Computed values

compound; case; method; remark; formation energy at the electrode's Fermi level (against hcp Ti and hcp Hf) [eV]
Ti on Hf's site in a stack of monoclinic HfO2(001) between TiN(111) electrodes; 2.8 Å from the electrode's outer plane at interface 1, at a site bonded to 6 O, 6.3×10¹³ per cm²; LAK; "one site in one model; not checked against measurements"; 0.55